{"formula": "a-SiO₂ (4.1 OH/nm²)", "case": "band of the Si-C stretch of CH3 bonded to Si (mixed with the motion of the slab's own bonds; one mode per cell) at the reacting site after the step O-H* + SiMe3Cl → O-SiMe3* + HCl, 1.5 nm² per periodic cell", "xc": "r²SCAN+rVV10", "remark": "one small patch, and a learned potential made the glass; the product may have lower forms; less sure, as it couples to atoms that were held", "share of the named motion in the band [%]": 23}
{"formula": "rutile tin(IV) oxide", "case": "Zn_Sn, charge -1, spin 1/2, about Cs symmetry, nucleus: Sn with 6 O at 2.02 to 2.09 Å, 4.82 Å from the atom with the most spin, mean of 2 alike", "xc": "r²SCAN on HSE06 geometries", "net spin on the atom (in its Voronoi cell) [electrons]": 0.000}
{"formula": "4H-carborundum", "case": "nearest-neighbor Si_C–Si_C pair, 4H polytype, charge +1, spin 1/2, on the hexagonal site of C and the hexagonal site of C, about Cs symmetry, nucleus: C with 4 Si at 1.81 to 1.91 Å, 3.23 Å from the atom with the most spin", "xc": "DD-PBE0 on HSE06 geometries", "isotropic ¹³C hyperfine coupling a [MHz]": 0.33, "axial ¹³C hyperfine coupling b (A∥ = a + 2b) [MHz]": 2.36, "net spin on the atom (in its Voronoi cell) [electrons]": 0.019}
{"formula": "(CH₃)₂NNH₂(ads) → CH₃N(CH₂)NH₂(ads) + H(ads) on Ru(0001) at a F precoverage of 11.8 nm⁻²", "case": "slab cell with a surface area of 1.02 nm²", "xc": "harmonic transition-state theory on r²SCAN+rVV10//rev-vdW-DF2", "remark": "the same calculation in rev-vdW-DF2 missed its lab check on clean surfaces' barriers; the barrier may be too high, as the path starts above the reactants' lowest state; any barrier to entering the layer is left out; may be too fast, as any rise to the separated fragments isn't counted", "log10 of the reaction probability per collision from the gas (300 °C, if the layer doesn't block it)": 0.0}
{"formula": "α-Ga2O3 (R-3c) with Ti on 1.56% of the Ga sites (6.5×10²⁰ cm⁻³)", "case": "periodic array of neutral dopants, at the undoped r2SCAN lattice, site symmetry 1", "xc": "r²SCAN", "remark": "not checked against measurements; another form is close in energy, and other methods may prefer it", "mean linear lattice strain if the cell were freed [%]": 0.069, "lattice strain along c if the cell were freed [%]": 0.086, "lattice strain perpendicular to c if the cell were freed [%]": 0.061, "linear lattice strain per dopant density [Å³]": 1.07, "calculated change in the band gap from the dopants' lattice strain alone [eV]": -0.023}
{"formula": "wurtzite aluminium nitride", "case": "nearest-neighbor C_N–C_N pair, charge +1, spin 1/2, about Cs symmetry, nucleus: Al with 3 N at 1.89 Å and 2 C at 1.94 to 2.30 Å, 1.94 Å from the atom with the most spin", "xc": "HSE", "remark": "this charge is never the stable one; the isotropic part lacks core polarization", "isotropic ²⁷Al hyperfine coupling a [MHz]": -8.93, "axial ²⁷Al hyperfine coupling b (A∥ = a + 2b) [MHz]": -0.60}
{"formula": "the gas-phase ion-pair formation e⁻ + AsMe2(OiPr) → AsMe2⁻ + OiPr⁺ (rearranged) + e⁻", "xc": "ωB97M-V//ωB97X-D3(BJ)", "remark": "not checked against measurements", "thermochemical threshold energy at 0 K [eV]": 8.03}
{"formula": "gaseous ZnEt(nBu)", "case": "name: butyl(ethyl)zinc", "xc": "G0W0@ωB97X-D3(BJ)//ωB97X-D3(BJ)", "remark": "not checked against measurements", "binding energy of occupied level 8 (counted from the highest, with levels of like energy grouped) [eV]": 14.2, "binding energy of occupied level 9 (counted from the highest, with levels of like energy grouped) [eV]": 14.6, "binding energy of occupied level 10 (counted from the highest, with levels of like energy grouped) [eV]": 14.8, "binding energy of occupied level 11 (counted from the highest, with levels of like energy grouped) [eV]": 15.9, "binding energy of occupied level 12 (counted from the highest, with levels of like energy grouped) [eV]": 16.3, "binding energy of occupied level 13 (counted from the highest, with levels of like energy grouped) [eV]": 16.4}
{"formula": "β-gallia", "case": "nearest-neighbor Ti_Ga–Si_Ga pair, charge +1, spin 1/2, on the Ga site with 4 O at a mean 1.84 Å and the Ga site with 6 O at a mean 2.00 Å, about Cs symmetry, nucleus: Ga with 4 O at 1.83 to 1.87 Å, 3.46 Å from the atom with the most spin, mean of 2 alike", "xc": "HSE", "remark": "rough, as it's sensitive to the k-mesh; the isotropic part lacks core polarization", "principal ⁶⁹Ga hyperfine value (smallest in size) [MHz]": 4.48, "principal ⁶⁹Ga hyperfine value (middle in size) [MHz]": 4.69, "principal ⁶⁹Ga hyperfine value (largest in size) [MHz]": 6.18}
{"formula": "hydroxylated h-La₂O₃(0001) slab carrying 10.0 OH groups per nm²", "case": "band of the symmetric La-O stretch of OH bonded to Hf and two La (one mode per cell) at the reacting site after the step O-H* + O-HfCl3* → (O)2HfCl2* + HCl (earlier: HfCl4 binds at O-H and loses Cl as HCl), 1.2 nm² per periodic cell", "xc": "GGA-PBEsol", "remark": "one of several forms of this termination; the product may have lower forms", "mean length of the stretching bonds [Å]": 2.447}
{"formula": "reaction Mo((CH3)3CN)2* → Mo((CH3)3CN)* + (CH3)3CN* on Mo/N-terminated β-Mo2N(001)", "xc": "harmonic transition-state theory on r²SCAN+rVV10//rev-vdW-DF2", "remark": "the same calculation in rev-vdW-DF2 missed its lab check on barriers; the program warned about an electronic state", "log10 of the forward rate constant in s⁻¹ (200 °C)": -6.5, "log10 of the forward rate constant in s⁻¹ (300 °C)": -3.0, "log10 of the forward rate constant in s⁻¹ (400 °C)": -0.6, "log10 of the backward rate constant in s⁻¹ (300 °C, per site at unit coverages)": 8.9}
{"formula": "the reaction SiH3Cl* → SiH3* + Cl* on Ni/Si-terminated NiSi(111) precovered with 0.6 iPr-dad per nm²", "case": "1.54 nm² cell, iPr-dad: 1,4-diisopropyl-1,4-diazabutadiene", "xc": "RPBE//rev-vdW-DF2", "remark": "the saddle is mainly another motion than the bond's breaking; further bonds break past the saddle", "reverse activation barrier from the separately adsorbed products [eV]": 1.50, "energy of the transition state relative to the gas-phase reactant [eV]": 0.35}
{"formula": "diamond cubic Si", "sg": "Fd-3m", "case": "Bi on Si's site next to Se on Si's site, charge 0, spin 1/2, about C3v symmetry, nucleus: Si with 4 Si at 2.34 to 2.36 Å, 5.79 Å from the atom with the most spin, mean of 3 alike", "xc": "HSE", "remark": "probably depends on the cell's size; the isotropic part lacks core polarization", "principal ²⁹Si hyperfine value (smallest in size) [MHz]": -18.6, "principal ²⁹Si hyperfine value (middle in size) [MHz]": -18.8, "principal ²⁹Si hyperfine value (largest in size) [MHz]": -20.1}
{"formula": "monolayer of SnS-type Pb₂SSe whose upper sublayer holds Pb and S and whose lower sublayer holds Pb and Se", "case": "polar initial guess, then relaxed", "xc": "HSE06 on r²SCAN+rVV10 geometries", "remark": "not checked against measurements", "in-plane 2D polarization [pC/m]": 96, "electrostatic potential step (vacuum above minus below) [V]": 0.103, "effective charge of a metal atom over its polar displacement [e]": 4.4}
{"formula": "gaseous SiHClI2", "case": "name: chlorodiiodosilane", "xc": "binary-encounter-Bethe (BEB) theory on G0W0 levels//ωB97X-D3(BJ)", "remark": "this method missed its lab check", "peak total electron-impact ionization cross section [Å²]": 17.6}
{"formula": "Ta substituting for W at the (114)[1-10] symmetric tilt grain boundary in C11b WSi2", "case": "substituting for W 2.5 Å from the boundary plane, one solute atom per 0.82 nm²", "xc": "r²SCAN", "remark": "not checked against measurements", "segregation energy from a substitutional site in bulk WSi2 (negative if bound) [eV]": -0.02}
{"formula": "Co substituting for Si at the Σ5 (210)[001] symmetric tilt grain boundary in fluorite NiSi2", "case": "one solute atom per 1.30 nm²", "xc": "r²SCAN", "remark": "not checked against measurements; the fracture surfaces are metastable; the cut leaves faces that lie above the crystal's plain ones", "Rice-Wang change in the work of separation per solute atom (negative if embrittling) (solute left where the cleavage finds it) [eV]": 1.03, "change in the work of separation per area (solute left where the cleavage finds it) [J/m²]": 0.13, "free-surface segregation energy from a substitutional site in bulk NiSi2 (negative if bound) (solute left where the cleavage finds it) [eV]": 0.58}
{"formula": "a shorted capacitor of polar (Pca21) Hf0.5Zr0.5O2 (001) between Si-ended CoSi2(001) electrodes", "case": "8 cation planes thick, ordered alloy, fluorite-type CoSi2 strained to fit the film, abrupt single-domain model, polarization counted from cubic fluorite, with 1/2 O removed and 1/2 F added for each outermost cation at its top interface, polarized toward the top interface", "xc": "RPBE on r²SCAN+rVV10 geometries", "remark": "not checked against measurements; the electrode is strained by up to 5.1%", "out-of-plane electric field in the film (negative if it opposes the polarization) [MV/cm]": 1.4}
{"formula": "gas-phase abstraction Ti(CH3)2Cp2 + Cl → Ti(CH2)(CH3)Cp2 + HCl", "xc": "ωB97X-D3(BJ)", "activation entropy at 298 K and 1 bar (from separated reactants, doublet path) [J/(mol K)]": -118.3, "zero-point contribution to the activation enthalpy (from separated reactants, doublet path) [kJ/mol]": -16.2}
{"formula": "protonolysis reaction Ti(CH₃)Cl₃ + (CH₃)₃CNH₂ → Ti((CH₃)₃CNH)Cl₃ + CH₄ in the gas phase", "xc": "PBE0-D3(BJ)//ωB97X-D3(BJ)", "remark": "the same calculation in ωB97M-V missed its lab check on transition metals' reaction enthalpies", "reaction enthalpy at 298 K [kJ/mol]": -121.6}
{"formula": "o-hafnium dioxide", "sg": "Pca2₁", "case": "Si_Hf, spin state with total moment 0 μB for defect charge 0 and 1 μB for defect charge -1, metastable form of the defect at charge 0", "xc": "HISS", "remark": "this method missed its lab check", "transition level above valence band (0/-1) [eV]": 5.58, "transition level below conduction band (0/-1) [eV]": 1.39}
{"formula": "YAl3N4", "sg": "Cm", "case": "Pd on Al's site, an ordered alloy, on the 2a site with 4 N neighbours at a mean 1.95 Å", "xc": "r²SCAN", "remark": "the spin is unsure", "unpaired electrons (charge +3)": 0.0, "unpaired electrons (charge +2)": 1, "unpaired electrons (charge 0)": 1, "unpaired electrons (charge -2)": 1, "unpaired electrons (charge -3)": 0.0, "local moment on the Pd atom (charge +2, in its PAW sphere) [μB]": 0.20}
{"formula": "reaction Hf(N(CH3)2)3(NH2)(Cp)* → Hf(N(CH3)2)3(Cp)* + NH2* on Hf/N-terminated HfN(100)", "xc": "harmonic transition-state theory on r²SCAN+rVV10//rev-vdW-DF2", "remark": "the same calculation in rev-vdW-DF2 missed its lab check on barriers; only an estimate, as no saddle converged", "log10 of the forward rate constant in s⁻¹ (200 °C)": 2.9, "log10 of the forward rate constant in s⁻¹ (300 °C)": 4.6, "log10 of the forward rate constant in s⁻¹ (400 °C)": 5.8, "log10 of the backward rate constant in s⁻¹ (300 °C, per site at unit coverages)": 10.3}
{"formula": "the reaction Al(CH3CH(CH2)CH3)* + H* → Al* + CH3CH(CH3)CH3* on Al/Cu-terminated η2-CuAl(001) (axes b < c < a)", "xc": "rev-vdW-DF2", "remark": "this method puts whole depositions too far uphill", "reaction energy (each species adsorbed separately) [eV]": -0.23}